Formula, Case, Functional, Remark, Result
"MeOH adsorbed on GaN(10-10), with one OH on each top Ga and one H on each top N", "coverage 1.01 per nm², intact", RPBE-D3//r2SCAN+rVV10, not checked against measurements, "E_slab+ads − E_slab − E_ads,free -0.63 eV"
iPrOH adsorbed on bare monoclinic HfO2(001), "coverage 0.95 per nm², intact", RPBE-D3//r2SCAN+rVV10, "the surface is metastable, as it has a lower form; at best metastable, as a reacted form is lower in r2SCAN+rVV10; a bond of the surface opens", "E_slab+ads − E_slab − E_ads,free -1.80 eV"
Ru(EtCp)2 adsorbed on Ru(10-15) precovered with 1.2 (EtCp) per nm², 1.69 nm² cell, rev-vdW-DF2, "this method missed its lab check on clean surfaces; an adsorbate's ring lies on the surface, and has nearly left its metal; an adsorbed state may be short-lived", chemisorption or physisorption energy (negative if bound) -2.57 eV; coverage-induced change in adsorption energy from the clean surface (positive if weaker) 0.50 eV
SiH2(NEt2)2 adsorbed on α-cristobalite SiO2(101) with 4.9 F per nm², "coverage 0.61 per nm², intact", ωB97M-V//r2SCAN+rVV10, not checked against measurements, "E_slab+ads − E_slab − E_ads,free -0.65 eV"